Simulation summary

At the transition-state theory on rev-vdW-DF2//r2SCAN+rVV10 level, the reaction [I]* + Hf(NMe2)4 → NMe2* + [I]Hf(NMe2)3 (Hf(NMe2)4 = tetrakis(dimethylamido)hafnium) at a full inhibitor layer of iodoethane (bound by EtI → C2H4* + I* + ½ H2; 2.7 per nm²), less one molecule per cell, on bare W(110) (1.48 nm² cell, gas at 10 Pa) (remark: not checked against measurements; from a constrained structure, not a true saddle; the reference layer relaxed to a lower form; with estimated vibrations) shows a log10[k(250 °C)/s⁻¹] for the adsorbed precursor state reacting of 1.1.